Relaxed structures from a DFT study of interstitial La at the perfect screw dislocation in Si (Fd-3m)

They can include metastable forms and reference structures, such as a clean host or a free molecule. Learned potentials proposed many of the starting structures, and made any amorphous part.

The defect in the dipole's cell (LaSi576, charge +1), relaxed in r2SCAN:
577
Lattice="20.3435 -18.8596 1.9249 19.8426 18.8596 -1.9245 0 0 15.3992" pbc="T T T"
Si 28.856 9.857 -0.819
Si 13.275 8.961 -0.706
Si 13.273 6.605 -0.63
Si 26.631 6.739 -0.602
Si 26.629 9.09 -0.645
Si 15.497 9.76 -0.577
Si 15.502 12.117 -0.582
Si 24.402 13.017 -0.55
Si 19.963 9.03 -0.48
Si 22.18 9.844 -0.498
Si 22.183 12.201 -0.481
Si 17.721 12.918 -0.483
Si 17.754 5.86 -0.447
Si 24.417 5.929 -0.434
Si 19.968 6.674 -0.413
Si 17.715 15.271 -0.395
Si 28.81 2.821 -0.276
Si 17.778 3.508 -0.294
Si 19.924 16.094 -0.346
Si 22.209 2.758 -0.213
Si 24.409 3.576 -0.241
Si 19.882 18.446 -0.136
Si 15.732 0.353 -0.018
Si 22.281 0.404 -0.016
Si 13.569 -0.463 0.053
Si 26.676 -0.357 0.08
Si 5.611 0.448 0.052
Si 34.643 3.472 0.17
Si 5.506 2.79 0.315
Si 30.801 3.885 0.315
Si 24.637 -3.508 0.409
Si 13.499 -2.822 0.364
Si 28.797 0.552 0.396
Si 26.858 -2.692 0.553
Si 7.732 3.51 0.583
Si 11.292 -6.025 0.741
Si 11.313 -3.706 0.654
Si 7.711 5.884 0.685
Si 29.133 -6.674 0.827
Si 32.565 2.488 0.858
Si 9.923 6.65 1.041
Si 9.918 9.013 0.959
Si 9.034 -6.653 1.11
Si 30.001 6.7 1.128
Si 29.973 9.069 1.075
Si 31.35 -5.912 1.151
Si 31.35 -3.538 1.228
Si 12.153 9.753 1.175
Si 12.203 2.672 1.346
Si 14.401 5.837 1.345
Si 27.734 6.019 1.326
Si 25.519 9.866 1.312
Si 25.53 12.229 1.334
Si 14.39 12.861 1.342
Si 33.627 -2.939 1.393
Si 6.763 -2.652 1.379
Si 16.623 6.632 1.444
Si 16.619 8.986 1.371
Si 23.297 9.069 1.42
Si 18.837 9.794 1.435
Si 18.837 12.148 1.445
Si 4.547 -3.481 1.489
Si 14.419 3.479 1.499
Si 21.085 5.896 1.528
Si 23.299 6.713 1.485
Si 21.052 12.962 1.457
Si 10.29 -0.552 1.599
Si 33.598 -0.639 1.64
Si 27.65 3.706 1.551
Si 21.039 15.315 1.56
Si 18.89 2.722 1.672
Si 25.489 2.798 1.722
Si 21.09 3.54 1.682
Si 35.773 0.316 1.772
Si 2.222 0.414 1.846
Si 12.406 0.349 1.884
Si 18.979 0.371 1.929
Si 25.493 0.432 1.921
Si 19.196 -16.135 2.004
Si 16.774 -0.446 1.967
Si 23.33 -0.393 1.965
Si 6.688 -0.329 2.003
Si 35.851 2.675 1.998
Si 21.4 -15.306 2.092
Si 21.269 -3.553 2.219
Si 16.823 -2.8 2.192
Si 4.377 3.579 2.23
Si 21.349 -12.955 2.286
Si 16.874 -12.236 2.347
Si 19.075 -6.714 2.334
Si 21.295 -5.906 2.346
Si 14.612 -3.605 2.294
Si 23.479 -2.735 2.273
Si 23.566 -12.149 2.376
Si 16.857 -9.877 2.415
Si 23.557 -9.792 2.422
Si 19.082 -9.07 2.366
Si 14.618 -5.962 2.422
Si 14.648 -13.043 2.459
Si 25.78 -6.633 2.509
Si 10.15 -2.77 2.519
Si 12.374 -9.109 2.649
Si 25.778 -8.987 2.565
Si 12.403 -6.757 2.646
Si 28.027 -3.5 2.583
Si 8.826 2.87 2.632
Si 28.017 -5.868 2.694
Si 8.718 0.567 2.917
Si 28.789 0.592 2.913
Si 11.056 5.845 3.036
Si 31.081 5.831 3.034
Si 28.845 9.895 3.015
Si 32.502 -6.757 3.077
Si 7.914 -5.833 3.085
Si 7.937 -3.472 3.168
Si 30.244 -2.786 3.181
Si 32.644 2.418 3.23
Si 11.066 3.479 3.178
Si 13.278 6.627 3.228
Si 13.27 8.987 3.152
Si 26.627 9.102 3.228
Si 34.747 -3.657 3.345
Si 26.627 6.746 3.287
Si 15.504 9.745 3.281
Si 22.173 9.84 3.35
Si 15.511 12.091 3.279
Si 24.396 13.008 3.288
Si 28.759 2.872 3.448
Si 17.743 5.858 3.401
Si 24.407 5.94 3.419
Si 19.959 6.67 3.433
Si 19.957 9.026 3.367
Si 22.178 12.196 3.366
Si 17.722 12.914 3.374
Si 36.95 -2.822 3.467
Si 3.402 -2.718 3.46
Si 15.551 2.688 3.485
Si 17.719 15.267 3.463
Si 19.926 16.089 3.513
Si 32.571 0.132 3.603
Si 22.184 2.758 3.641
Si 17.761 3.503 3.553
Si 24.369 3.587 3.603
Si 36.943 -0.469 3.654
Si 39.137 0.365 3.741
Si 19.875 18.439 3.746
Si 3.259 -0.377 3.769
Si 26.758 -0.341 3.791
Si 15.601 0.346 3.84
Si 13.377 -0.468 3.934
Si 20.091 -0.419 3.884
Si 5.42 0.443 3.866
Si 22.278 0.406 3.876
Si 34.653 3.455 3.897
Si 22.517 -16.095 4.009
Si 18.173 -15.347 3.979
Si 17.939 -3.588 4.131
Si 20.15 -2.771 4.115
Si 30.402 -0.573 4.101
Si 30.887 3.655 4.072
Si 18.025 -13.001 4.23
Si 20.238 -12.182 4.229
Si 13.486 -2.812 4.211
Si 5.49 2.8 4.159
Si 24.689 -12.93 4.303
Si 20.217 -9.827 4.289
Si 22.438 -9.021 4.335
Si 15.736 -6.752 4.333
Si 22.429 -6.664 4.294
Si 17.956 -5.945 4.254
Si 24.629 -3.494 4.256
Si 15.722 -9.115 4.36
Si 24.652 -5.855 4.393
Si 26.852 -2.673 4.378
Si 13.466 -12.288 4.459
Si 26.91 -12.15 4.486
Si 13.493 -9.922 4.518
Si 26.904 -9.797 4.505
Si 11.254 -3.528 4.464
Si 7.669 3.688 4.465
Si 11.252 -5.901 4.572
Si 7.669 6.005 4.55
Si 29.137 -6.69 4.681
Si 29.132 -9.048 4.754
Si 9.921 9.021 4.811
Si 9.919 6.663 4.886
Si 29.956 6.796 4.922
Si 29.962 9.126 4.899
Si 9.024 -6.618 4.961
Si 31.392 -6.033 4.989
Si 31.408 -3.714 5.045
Si 12.151 9.765 5.053
Si 6.769 -2.681 5.202
Si 12.213 2.642 5.227
Si 14.401 5.823 5.196
Si 27.757 5.923 5.182
Si 16.622 8.981 5.232
Si 25.5 9.893 5.16
Si 25.513 12.244 5.188
Si 14.393 12.855 5.189
Si 4.55 -3.496 5.327
Si 33.623 -2.886 5.254
Si 16.624 6.625 5.303
Si 23.285 6.718 5.334
Si 23.288 9.073 5.271
Si 18.841 9.791 5.289
Si 18.844 12.147 5.298
Si 21.061 12.963 5.31
Si 8.699 0.533 5.436
Si 14.428 3.461 5.357
Si 27.634 3.542 5.393
Si 21.073 5.901 5.376
Si 21.05 15.319 5.413
Si 33.749 -0.542 5.477
Si 18.876 2.723 5.519
Si 25.45 2.787 5.548
Si 21.073 3.546 5.533
Si 35.892 0.317 5.612
Si 6.575 -0.359 5.709
Si 25.667 0.441 5.737
Si 16.772 -0.447 5.769
Si 23.447 -0.385 5.807
Si 2.229 0.409 5.752
Si 18.96 0.372 5.754
Si 35.767 2.67 5.792
Si 19.253 -16.142 5.889
Si 12.302 0.318 5.88
Si 21.44 -15.315 5.965
Si 16.817 -2.797 6.032
Si 21.366 -12.962 6.138
Si 14.608 -3.603 6.138
Si 21.277 -3.544 6.072
Si 23.493 -2.728 6.129
Si 4.395 3.577 6.092
Si 16.875 -12.241 6.187
Si 23.58 -12.153 6.228
Si 19.085 -9.067 6.215
Si 19.08 -6.71 6.186
Si 21.3 -5.899 6.198
Si 14.652 -13.064 6.281
Si 16.861 -9.879 6.259
Si 23.563 -9.798 6.272
Si 14.62 -5.957 6.262
Si 8.827 2.756 6.339
Si 25.789 -9.015 6.409
Si 12.395 -6.728 6.448
Si 25.78 -6.654 6.353
Si 28.006 -3.5 6.408
Si 12.374 -9.083 6.469
Si 28.006 -5.868 6.537
Si 10.159 -2.882 6.511
Si 30.374 -0.558 6.618
Si 30.93 3.666 6.578
Si 10.266 -0.577 6.779
Si 31.081 5.993 6.792
Si 7.894 -5.826 6.944
Si 30.26 -2.872 6.886
Si 11.037 5.842 6.879
Si 28.841 9.888 6.864
Si 32.498 -6.741 6.973
Si 7.906 -3.47 7.047
Si 11.029 3.474 7
Si 13.276 8.957 6.998
Si 13.273 6.602 7.074
Si 26.606 6.754 7.086
Si 26.619 9.103 7.05
Si 15.499 9.752 7.136
Si 15.506 12.107 7.137
Si 34.746 -3.667 7.173
Si 19.963 9.029 7.223
Si 22.179 9.844 7.206
Si 22.183 12.201 7.222
Si 17.723 12.912 7.225
Si 24.402 13.017 7.152
Si 36.944 -2.826 7.322
Si 3.422 -2.721 7.308
Si 32.511 0.22 7.307
Si 15.571 2.695 7.348
Si 28.824 2.837 7.311
Si 17.755 5.86 7.257
Si 24.398 5.935 7.258
Si 19.968 6.674 7.291
Si 17.717 15.265 7.313
Si 17.776 3.508 7.415
Si 24.364 3.582 7.448
Si 19.925 16.091 7.361
Si 36.931 -0.477 7.534
Si 22.177 2.758 7.484
Si 3.392 -0.378 7.637
Si 39.109 0.365 7.609
Si 19.88 18.443 7.573
Si 20.069 -0.416 7.711
Si 15.732 0.354 7.683
Si 22.273 0.405 7.681
Si 34.703 3.487 7.744
Si 18.112 -15.347 7.81
Si 13.569 -0.461 7.753
Si 26.682 -0.352 7.767
Si 5.611 0.446 7.755
Si 22.543 -16.097 7.881
Si 32.588 2.514 7.858
Si 17.934 -3.577 7.977
Si 20.145 -2.766 7.961
Si 28.81 0.567 8.03
Si 5.503 2.789 8.021
Si 18.025 -13.001 8.07
Si 20.239 -12.184 8.071
Si 20.218 -9.829 8.134
Si 22.431 -6.666 8.143
Si 17.955 -5.933 8.102
Si 24.64 -3.504 8.106
Si 13.499 -2.818 8.063
Si 24.696 -12.929 8.165
Si 15.738 -9.094 8.203
Si 22.439 -9.022 8.182
Si 15.736 -6.736 8.181
Si 24.655 -5.863 8.238
Si 26.863 -2.687 8.243
Si 13.496 -12.24 8.277
Si 7.729 3.511 8.286
Si 26.907 -12.128 8.386
Si 13.508 -9.872 8.352
Si 26.903 -9.779 8.384
Si 11.29 -6.016 8.438
Si 11.312 -3.699 8.352
Si 7.71 5.884 8.386
Si 29.135 -6.674 8.526
Si 29.138 -9.038 8.607
Si 9.922 6.651 8.742
Si 29.951 6.765 8.748
Si 9.918 9.015 8.66
Si 29.979 9.104 8.737
Si 9.026 -6.63 8.806
Si 31.351 -5.913 8.851
Si 31.35 -3.538 8.921
Si 12.153 9.755 8.877
Si 12.202 2.671 9.048
Si 14.402 5.835 9.048
Si 27.712 6.043 9.009
Si 25.521 9.866 9.017
Si 25.531 12.229 9.037
Si 14.38 12.884 9.047
Si 33.621 -2.92 9.083
Si 6.764 -2.653 9.084
Si 16.622 8.98 9.078
Si 23.299 9.068 9.124
Si 18.838 9.792 9.14
Si 4.548 -3.482 9.192
Si 33.577 -0.605 9.241
Si 14.418 3.478 9.203
Si 27.673 3.727 9.161
Si 21.088 5.896 9.232
Si 16.625 6.627 9.15
Si 23.302 6.712 9.19
Si 18.84 12.146 9.151
Si 21.054 12.959 9.161
Si 10.289 -0.551 9.3
Si 21.04 15.312 9.264
Si 35.764 0.307 9.439
Si 18.896 2.722 9.381
Si 25.508 2.806 9.362
Si 21.098 3.54 9.396
Si 12.406 0.348 9.586
Si 2.22 0.413 9.554
Si 18.982 0.372 9.632
Si 25.498 0.44 9.603
Si 35.853 2.668 9.594
Si 19.235 -16.139 9.71
Si 16.776 -0.443 9.668
Si 23.333 -0.386 9.658
Si 6.687 -0.33 9.707
Si 21.424 -15.306 9.803
Si 21.273 -3.547 9.917
Si 16.825 -2.796 9.892
Si 4.375 3.578 9.941
Si 21.358 -12.955 9.987
Si 16.884 -12.227 10.027
Si 19.081 -6.708 10.032
Si 21.3 -5.901 10.045
Si 14.613 -3.599 9.993
Si 23.484 -2.729 9.969
Si 14.663 -13.039 10.111
Si 23.572 -12.145 10.078
Si 16.868 -9.869 10.105
Si 23.562 -9.788 10.122
Si 19.09 -9.064 10.062
Si 14.621 -5.953 10.12
Si 25.785 -6.624 10.208
Si 10.151 -2.769 10.221
Si 12.387 -9.089 10.336
Si 25.782 -8.98 10.265
Si 12.405 -6.742 10.343
Si 28.029 -3.482 10.276
Si 32.517 2.527 10.289
Si 8.824 2.87 10.333
Si 28.023 -5.856 10.391
Si 8.718 0.567 10.618
Si 28.779 0.605 10.559
Si 31.082 6.015 10.623
Si 11.055 5.846 10.736
Si 28.864 9.862 10.724
Si 32.5 -6.753 10.777
Si 7.917 -5.837 10.793
Si 7.939 -3.475 10.873
Si 30.249 -2.76 10.871
Si 11.064 3.48 10.879
Si 13.277 6.628 10.928
Si 13.27 8.989 10.852
Si 26.636 9.096 10.931
Si 34.728 -3.621 11.043
Si 26.634 6.742 10.992
Si 15.502 9.752 10.98
Si 15.506 12.102 10.975
Si 24.399 13.004 10.992
Si 28.722 2.884 11.057
Si 17.748 5.854 11.104
Si 24.419 5.935 11.122
Si 19.964 6.668 11.138
Si 19.961 9.023 11.07
Si 22.177 9.836 11.054
Si 22.181 12.192 11.069
Si 17.718 12.921 11.073
Si 36.94 -2.813 11.167
Si 3.403 -2.72 11.164
Si 32.533 0.269 11.16
Si 15.554 2.687 11.188
Si 30.823 3.811 11.201
Si 17.712 15.277 11.162
Si 19.922 16.093 11.212
Si 36.916 -0.458 11.341
Si 22.233 2.761 11.342
Si 17.766 3.499 11.26
Si 24.44 3.581 11.299
Si 39.116 0.368 11.443
Si 34.588 3.469 11.414
Si 19.863 18.443 11.444
Si 3.26 -0.379 11.474
Si 26.762 -0.327 11.477
Si 15.602 0.345 11.541
Si 13.378 -0.469 11.635
Si 20.101 -0.414 11.584
Si 5.42 0.442 11.57
Si 22.292 0.409 11.577
Si 22.514 -16.097 11.726
Si 18.169 -15.346 11.666
Si 17.945 -3.581 11.831
Si 20.157 -2.766 11.815
Si 30.407 -0.519 11.776
Si 18.022 -13 11.916
Si 20.236 -12.18 11.925
Si 13.486 -2.813 11.913
Si 5.492 2.799 11.865
Si 24.689 -12.929 12.006
Si 20.217 -9.825 11.987
Si 22.439 -9.019 12.034
Si 15.744 -6.737 12.03
Si 22.432 -6.661 11.994
Si 17.963 -5.936 11.953
Si 24.631 -3.489 11.954
Si 13.498 -12.245 12.111
Si 15.739 -9.095 12.05
Si 24.655 -5.85 12.092
Si 26.852 -2.661 12.07
Si 26.91 -12.148 12.188
Si 13.515 -9.89 12.204
Si 26.905 -9.793 12.206
Si 11.254 -3.53 12.167
Si 7.67 3.688 12.168
Si 11.254 -5.904 12.275
Si 7.67 6.006 12.25
Si 29.137 -6.68 12.38
Si 29.133 -9.04 12.454
Si 9.922 9.025 12.509
Si 9.919 6.667 12.585
Si 29.988 6.725 12.637
Si 29.98 9.075 12.62
Si 9.032 -6.64 12.664
Si 31.39 -6.018 12.685
Si 31.392 -3.692 12.736
Si 12.151 9.773 12.749
Si 33.579 -2.807 12.934
Si 6.772 -2.685 12.905
Si 12.212 2.641 12.926
Si 14.401 5.823 12.894
Si 27.775 5.91 12.882
Si 16.622 8.981 12.926
Si 25.51 9.885 12.865
Si 25.518 12.237 12.89
Si 14.382 12.889 12.87
Si 4.553 -3.499 13.029
Si 16.623 6.625 13
Si 23.298 6.71 13.04
Si 23.296 9.067 12.972
Si 18.84 9.793 12.986
Si 18.843 12.149 12.994
Si 21.06 12.965 13.007
Si 8.701 0.532 13.136
Si 14.426 3.461 13.055
Si 27.749 3.538 13.101
Si 21.085 5.897 13.079
Si 21.05 15.32 13.108
Si 33.681 -0.419 13.16
Si 18.897 2.723 13.219
Si 21.103 3.543 13.232
Si 35.864 0.328 13.309
La 32.375 2.692 13.344
Si 25.536 2.795 13.264
Si 6.579 -0.362 13.411
Si 25.686 0.445 13.439
Si 16.776 -0.447 13.469
Si 23.46 -0.38 13.508
Si 2.221 0.411 13.45
Si 18.965 0.371 13.455
Si 35.653 2.677 13.465
Si 19.209 -16.139 13.596
Si 12.301 0.317 13.58
Si 21.41 -15.315 13.676
Si 16.819 -2.797 13.732
Si 21.356 -12.961 13.839
Si 14.609 -3.606 13.839
Si 21.281 -3.542 13.772
Si 23.498 -2.724 13.83
Si 4.388 3.578 13.791
Si 16.87 -12.245 13.874
Si 23.574 -12.153 13.929
Si 19.081 -9.07 13.914
Si 19.079 -6.711 13.886
Si 21.301 -5.899 13.898
Si 14.633 -13.061 13.951
Si 16.853 -9.88 13.955
Si 23.561 -9.797 13.973
Si 14.621 -5.961 13.963
Si 8.831 2.756 14.038
Si 25.788 -9.012 14.109
Si 25.781 -6.649 14.053
Si 28.002 -3.485 14.108
Si 12.378 -9.096 14.168
Si 12.397 -6.737 14.15
Si 28.008 -5.859 14.237
Si 10.161 -2.886 14.212
Si 30.366 -0.53 14.348
Si 10.267 -0.58 14.479
Si 31.125 5.9 14.523
Si 7.903 -5.844 14.646
Si 30.261 -2.86 14.589
Si 11.038 5.843 14.577
Si 32.494 -6.731 14.668
Si 7.911 -3.482 14.747
Si 11.031 3.476 14.698
Si 34.727 -3.62 14.85
Si 36.934 -2.806 15.016
Si 3.422 -2.72 15.005
Si 15.572 2.694 15.043
Si 36.909 -0.456 15.242
Si 32.488 0.223 15.154
Si 3.392 -0.377 15.331
Si 39.095 0.371 15.304
Si 20.075 -0.416 15.411
Si 18.035 -15.331 15.511
Si 22.532 -16.095 15.58
Si 17.933 -3.58 15.678
Si 20.145 -2.768 15.661
Si 17.999 -12.989 15.775
Si 20.225 -12.187 15.771
Si 20.209 -9.832 15.835
Si 22.427 -6.67 15.844
Si 17.952 -5.938 15.803
Si 24.693 -12.929 15.864
Si 15.731 -9.108 15.907
Si 22.432 -9.026 15.882
Si 15.732 -6.745 15.883
Si 24.651 -5.867 15.94
Si 13.512 -12.27 15.992
Si 26.905 -12.128 16.085
Si 13.498 -9.89 16.056
Si 26.902 -9.779 16.083
Si 29.137 -9.038 16.305
